Computed values

With PET-OMAD-S (machine-learned potential), we obtain for GaSc2N3 (space group P-3m1, #164) a Voigt–Reuss–Hill shear modulus of 104.3 GPa, an E_Hill of 267.8 GPa, a second-order elastic constant C11 of 403.0 GPa, a second-order elastic constant C12 of 125.6 GPa, a second-order elastic constant C13 of 100.2 GPa and a second-order elastic constant C33 of 401.0 GPa.